Simulation summary

[transition-state theory on RPBE] isolated W adatom on Al(111) under 1.5% biaxial tensile strain (remark: not checked against measurements; the prefactor is assumed, and may be tenfold off): adatom hop rate per path along the easy diffusion direction at 25 °C = 22000 s⁻¹, adatom hop rate per path along the easy diffusion direction at 100 °C = 1.4e+06 s⁻¹, adatom hop rate per path along the easy diffusion direction at 250 °C = 1.7e+08 s⁻¹, adatom hop rate per path along the easy diffusion direction at 400 °C = 2.5e+09 s⁻¹
[transition-state theory on r²SCAN+rVV10 with PBEsol's prefactor] isolated Co adatom on Co-doped Cu(111) (25% substitution in the first layer) (remark: not checked against measurements; the saddle is unconfirmed; the added element's arrangement is assumed; only a scale, as the barrier is under 3 kT): adatom hop rate per path along the easy diffusion direction at 400 °C = 1.4e+11 s⁻¹
[transition-state theory on r²SCAN+rVV10 with PBEsol's prefactor] single F adatom on the Rh(111) surface (remark: this method missed its lab check on barriers; the slab's magnetism may be an artefact; only a scale, as the barrier is under 3 kT): adatom hop rate per path along the easy diffusion direction at 400 °C = 5.1e+11 s⁻¹
[transition-state theory on PBEsol with r²SCAN+rVV10's prefactor] single Pb adatom on the Ir(111) surface (remark: the same calculation in r2SCAN+rVV10 missed its lab check on barriers; only a scale, as the barrier is under 3 kT): adatom hop rate per path along the easy diffusion direction at 100 °C = 6e+10 s⁻¹, adatom hop rate per path along the easy diffusion direction at 250 °C = 1.3e+11 s⁻¹, adatom hop rate per path along the easy diffusion direction at 400 °C = 2e+11 s⁻¹
[transition-state theory on r²SCAN+rVV10] single Hf adatom on the Ag(111) surface (remark: this method missed its lab check on barriers; functionals disagree on its spin; the prefactor is assumed, and may be tenfold off; only a scale, as the barrier is under 3 kT): adatom hop rate per path along the easy diffusion direction at 25 °C = 4e+12 s⁻¹, adatom hop rate per path along the easy diffusion direction at 100 °C = 5.5e+12 s⁻¹, adatom hop rate per path along the easy diffusion direction at 250 °C = 8.5e+12 s⁻¹, adatom hop rate per path along the easy diffusion direction at 400 °C = 1.2e+13 s⁻¹
[transition-state theory on r²SCAN+rVV10] single Na adatom on the Pt(111) surface (remark: this method missed its lab check on barriers; the program warned about an electronic state; only a scale, as the barrier is under 3 kT): adatom hop rate per path along the easy diffusion direction at 25 °C = 4.7e+11 s⁻¹, adatom hop rate per path along the easy diffusion direction at 100 °C = 5.9e+11 s⁻¹, adatom hop rate per path along the easy diffusion direction at 250 °C = 7.5e+11 s⁻¹, adatom hop rate per path along the easy diffusion direction at 400 °C = 8.5e+11 s⁻¹
[transition-state theory on PBEsol with r²SCAN+rVV10's prefactor] isolated Al adatom on W(110) under 3% biaxial tensile strain (remark: not checked against measurements): adatom hop rate per path along the easy diffusion direction at 25 °C = 840 s⁻¹, adatom hop rate per path along the easy diffusion direction at 100 °C = 76000 s⁻¹, adatom hop rate per path along the easy diffusion direction at 250 °C = 1.3e+07 s⁻¹, adatom hop rate per path along the easy diffusion direction at 400 °C = 2.3e+08 s⁻¹